Calculations on AlMo3 (space group No. 223) with RPBE on rescaled r2SCAN geometries yield a DOS_bulk(EF) of 0.461 states/(eV atom).
With PBEsol on rescaled r2SCAN geometries, we obtain for AlCu3 (space group No. 59) a DOS_bulk(EF) of 0.322 states/(eV atom).
With RPBE on rescaled r2SCAN geometries, we obtain for RhSi (rhodium silicide) (space group No. 198) a DOS_bulk(EF) of 0.147 states/(eV atom).
Calculations on CoAl (space group Pm-3m) with r2SCAN on rescaled PBEsol geometries yield a DOS_bulk(EF) of 0.299 states/(eV atom).
Calculations on NbAs (niobium arsenide) (space group No. 109) with r²SCAN yield a DOS_bulk(EF) of 0.0452 states/(eV atom).
Calculations on Mo3Si (trimolybdenum silicide) (space group No. 223) with PBEsol on rescaled r2SCAN geometries yield a DOS_bulk(EF) of 0.448 states/(eV atom).
Calculations on Pd2Si (palladium silicide) (space group No. 189) with r²SCAN yield a DOS_bulk(EF) of 0.192 states/(eV atom).
With r²SCAN, we obtain for CoSi2 (space group Fm-3m) a DOS_bulk(EF) of 0.320 states/(eV atom).
With r²SCAN, we obtain for TaAs (tantalum arsenide) (space group No. 109) a DOS_bulk(EF) of 0.0319 states/(eV atom).
Calculations on AlPt (space group No. 198) with r²SCAN yield a DOS_bulk(EF) of 0.136 states/(eV atom).
With r²SCAN, we obtain for MoP (molybdenum phosphide) (space group No. 187) a DOS_bulk(EF) of 0.369 states/(eV atom).